Simulation summary

## orthorhombic AgYMg₄ [Pmma, no. 51]
r²SCAN results
atomic volume: 23.2 Å3/atom